Simulation summary

DD-PBE0 on HSE06 geometries run on α-aluminum oxide, complex of Al-site Mg and Al-site Hf, defect charge -1, electron spin 1/2, point symmetry ~C3 finished: net spin magnetization summed over all Al sites = 0.03 electrons, net spin magnetization summed over all Hf sites = 0.63 electrons, net spin magnetization summed over all Mg sites = 0.01 electrons, net spin magnetization summed over all O sites = 0.32 electrons
PBEsol on HSE06 geometries run on 2H-aluminum nitride, complex of a vacant N site and Al-site Zr, spin-1/2 center with charge -1, near-Cs symmetry finished: net spin magnetization summed over all Al sites = 0.42 electrons, net spin magnetization summed over all N sites = 0.25 electrons, net spin magnetization summed over all Zr sites = 0.33 electrons